Simulation summary

Calculations on Al3In2P5 [R3m, #160] ((0001) plane strained biaxially by +2%, remaining dimensions unchanged) with PBEsol yield a mean nearest-neighbour (NN) spacing of 2.431 angstrom, a shortest P–X distance (X in the first shell) of 2.371 angstrom and a distance from P to its farthest first-shell neighbor of 2.569 angstrom.

With r2SCAN, we obtain for GaCuNi2 [P4/mmm, #123] a mean atomic volume of 11.3 Å³/atom.